DFT results

formula; case; functional; remark; result
Hf0.5Zr0.5O2 in the tetragonal P42/nmc phase with 3.12% anion-site N substitution and compensating vacancies on 1.56% of the O sites; coherent with the (001) plane of the polar phase at -2% biaxial strain, in its own most stable orientation, one SQS supercell (Hf16Zr16O61N2); r2SCAN+rVV10; "not checked against measurements; the tetragonal cell is distorted, and is tetragonal only on average"; orientationally averaged ε_∞ 5.03
non-crystalline In–Ga–Zn oxide with [In]:[Ga]:[Zn] = 1:1:2; "In atom (bonded to 5 O; 3.81 Å from the defect) at an O vacancy (charge +2; the missing O was bonded to 1 Ga and 3 Zn; nearest metals Zn at 2.1 Å, Zn at 2.3 Å, Ga at 2.9 Å, Zn at 2.9 Å and Zn at 3.4 Å)"; HSE06 on r2SCAN geometries; "such values missed their lab check, which had only other elements; a learned potential made the glass"; ¹¹⁵In quadrupolar coupling constant C_Q 209 MHz